Task: estimate the r²SCAN result for lanthanum zirconium nitride (LaZrN₂) (R-3m).
Answer: bulk modulus 189 GPa

Q: What does G0W0@r²SCAN give for BeZrTe (Cmcm) (start: r²SCAN)?
A: The Z(E_F) from r2SCAN-based G0W0 is 0.69, the band narrowing at E_F from r2SCAN to G0W0 is 0.00 % and the occupied quasiparticle bandwidth from one-shot GW on r2SCAN is 6.96 eV.

Q: What does r²SCAN give for niobium nitride (Nb₂N₃) (P-4m2)?
A: The enthalpy of formation is -1.1 eV atom⁻¹.

Task: estimate the r²SCANh result for molybdenum indium tin phosphide (MoIn₂₆SnP₂₆) (F-43m).
Answer: mass density 4.75 g cm⁻³ and energy relative to competing phases 127 meV per atom

Q: What does r²SCAN give for yttrium niobium oxide (Y₃NbO₇) (C222₁)?
A: The shear modulus is 83 GPa and the Young's modulus E is 209 GPa.
In experiments on Y3NbO7 (Fm-3m), the Young's modulus is 236 GPa.

Task: estimate the r²SCAN result for the (10-11) surface of Na15MgRh8F48 (P312).
Answer: surface energy γ 0.4 J m⁻²

Task: estimate the r²SCAN result for ScZr3C2 (P-3m1).
Answer: bulk modulus 121 GPa

Q: What does r²SCAN give for barium platinum oxide (Ba₄Pt₆O₁₉) (I23)?
A: The bulk modulus is 107 GPa.